Mo13Ti3 (No. 38) by DFT (r2SCAN) -> bulk modulus B_0 239 GPa
Sn2GaIn3 (No. 65) by DFT (r2SCAN) -> bulk modulus B_0 43 GPa
NiCo2Mo (No. 139) by DFT (r2SCAN) -> bulk modulus B_0 222 GPa
NiBaSi2 (No. 59) by DFT (r2SCAN) -> bulk modulus B_0 71 GPa
ZnYPO (No. 166) by DFT (r2SCAN) -> bulk modulus B_0 108 GPa
AlNb6Ti8 (No. 148) by DFT (r2SCAN) -> bulk modulus B_0 124 GPa
FeNiGa (P3m1) by DFT (r2SCAN) -> bulk modulus B_0 171 GPa
Zr7Te (Fm-3m) by DFT (r2SCAN) -> bulk modulus B_0 96 GPa
RbEuIrH6 (F-43m) by DFT (r2SCAN) -> bulk modulus B_0 36 GPa
LuCu2O4 (C2/c) by DFT (r2SCAN) -> bulk modulus B_0 183 GPa
RhZn15 (P-6m2) by DFT (r2SCAN) -> bulk modulus B_0 108 GPa
KCr(PO4)F (Pna21) by r²SCAN+U -> bulk modulus B_0 87 GPa